DFT results

| formula | symmetry | theory | energy separation ΔE to the next valence band [eV] |
|---|---|---|---|
| Bi2O3 | P21/c | r2SCAN | 0.07 |
| HgSiSe3 | P-1, no. 2 | r2SCAN+rVV10 | 0.31 |